{"compound": "wurtzite GaN", "space_group": "P63mc", "system": "Al on Ga's site next to Al on Ga's site, charge 0", "method": "r²SCAN", "remark": "such values missed their lab check", "initial-state N 1s binding-energy shift from the perfect crystal (one atom 1.1 Å from the defect's centre) [eV]": -0.38, "initial-state N 1s binding-energy shift from the perfect crystal (one atom 2.1 Å from the defect's centre) [eV]": -0.21, "initial-state N 1s binding-energy shift from the perfect crystal (mean over 2 atoms 2.5 Å from the defect's centre) [eV]": -0.20, "initial-state N 1s binding-energy shift from the perfect crystal (one atom 3.0 Å from the defect's centre) [eV]": -0.18, "initial-state N 1s binding-energy shift from the perfect crystal (one atom 3.1 Å from the defect's centre) [eV]": -0.18, "initial-state N 1s binding-energy shift from the perfect crystal (one atom 3.3 Å from the defect's centre) [eV]": -0.18}
{"compound": "vacancy on the Si site with added H near the Si3N4/Si(001) interface", "system": "1.2 Å deep in Si, measured from interface 1", "method": "TASK", "remark": "one site in one model; one charge is only metastable; the passivant doesn't stay bonded at the defect; includes a wider rearrangement of the stack; its rebonding leaves an atom further out short of a bond; its depth differs with its charge; the same calculation in HSE06 missed its lab check", "transition level above valence band of Si (+1/-1) [eV]": -0.70, "transition level above valence band of Si (0/-1) [eV]": -1.45}
{"compound": "fluorinated monoclinic HfO2(-111), with 18.3 F per nm², then modified (O replaced by 2 F: 2.3 per nm²)", "system": "recoil ejection of HfF from the surface, kick along the outward surface normal applied to HfF as a unit, 4 Hf-F and 1 Hf-O surface bonds, Hf 2.01 Å beneath the topmost atom, 1.31 nm² supercell, T = 0 K", "method": "r²SCAN", "remark": "on a coarse k-mesh that may miss the band edges", "calculated band gap of the slab (before the kick) [eV]": 4.97}
{"compound": "diffusion of the N vacancy in bulk rock-salt ZrN", "method": "PBEsol", "remark": "not checked against measurements", "migration barrier [eV]": 3.62}
{"compound": "gaseous W(CO)5(PH3)⁻", "system": "doublet, in loosely held pieces, anion of: pentacarbonyl(phosphine)tungsten", "method": "ωB97X-D3(BJ)", "shortest W-C distance [Å]": 1.951, "W-P distance [Å]": 3.948}
{"compound": "vertically stacked bilayer of SnSSe over SnS2 (SnSSe ordered S-Sn-Se from below) at the midway point between AbC AbC and AbC BcA stacking", "system": "atomic planes listed from the bottom, A/B/C for anions, layers strained to share one in-plane unit cell", "method": "rev-vdW-DF2", "remark": "not checked against measurements; sensitive to the choice of valence shells", "energy relative to AbC AbC stacking [meV per unit cell]": 29.05, "interlayer spacing between the facing atomic planes [Å]": 3.081}
{"compound": "VN", "space_group": "P-6m2", "system": "Os migration by the vacancy mechanism, on V's site, paired with a vacancy of V", "method": "r²SCAN", "remark": "not checked against measurements; activation energies built on it missed their lab check", "migration barrier (along [001]) [eV]": 3.00, "upper bound on the migration barrier (in all three dimensions) [eV]": 4.13, "top of the highest hop in which the guest moves (above the lowest guest-vacancy pair) [eV]": 2.31}
{"compound": "aqueous cleavage of the Si-O bond of Si(OSiH3)2(O⁻)-OSiH3 (a cluster model of SiO2 in an alkali) by HF2⁻", "system": "3 additional explicit water molecules, 1 M etchant, associative mechanism", "method": "ωB97M-V/C-PCM//B3LYP-D4", "remark": "this method missed its lab check; continuum solvation is poor at so high a charge", "Gibbs energy barrier at 25 °C (largest rise from the reactants or any minimum reached first) [kJ/mol]": 50.1, "log10 of the Eyring rate per bond in s⁻¹ (25 °C, 1 mol/L of etchant)": 4.0}
{"compound": "Sc-substituted Pbca HfO2 (antipolar orthorhombic), Sc/(all cations) = 6.25%, compensating O vacancy site fraction = 1.56%", "system": "+2% biaxial strain relative to the polar phase's (001) plane, lowest-energy orientation for this phase, one Hf30Sc2O63 SQS cell", "method": "r²SCAN+rVV10", "mean Bader charge of Sc [e]": 2.12, "mean Bader charge of Hf [e]": 2.73, "mean Bader charge of O [e]": -1.37}
{"compound": "Si(OH)F2-CH3 + H2O2 reaction in water (Si–C bond oxidation, low-k OSG cluster model)", "system": "microsolvated by 3 additional H2O, c(etchant) = 1 mol/L, oxidation in multiple steps", "method": "ωB97M-V/SMD//B3LYP-D4", "remark": "this method missed its lab check; the change with temperature is unreliable; probably too high, as this functional overestimates saddles with a long O-O bond", "Gibbs energy barrier at 80 °C (largest rise from the reactants or any minimum reached first) [kJ/mol]": 157.3, "log10 of the Eyring rate per bond in s⁻¹ (80 °C, 1 mol/L of etchant)": -10.4}
{"compound": "Rh(Cr) Σ11 (113)/[1-10] symmetric tilt grain boundary, fcc Rh host with Cr at the boundary", "system": "1 solute atom per 0.84 nm²", "method": "r²SCAN", "remark": "only its sign was checked against measurements", "Rice-Wang change in the work of separation per solute atom (negative if embrittling) (solute at its most stable site on either fracture surface) [eV]": -0.10, "change in the work of separation per area (solute at its most stable site on either fracture surface) [J/m²]": -0.02}
{"compound": "bilayer of MoSiGeN4 (N-Si-N-Mo-N-Ge-N from the bottom) in AbBcBbA CaAbAaC stacking", "system": "registry given bottom first, anions in caps", "method": "optB86b-vdW", "remark": "not checked against measurements", "valence band maximum relative to the vacuum above [eV]": -5.905, "conduction band minimum relative to the vacuum above [eV]": -5.214}